First-principles data

dissociation of adsorbed N2O into adsorbed NO and N on Rh(111) with 1.9 preadsorbed Cp ligands per nm², periodic surface cell of 1.57 square nanometres by optB88-vdW//rev-vdW-DF2 (remark: not checked against measurements) → reaction energy (each species adsorbed separately) -1.71 eV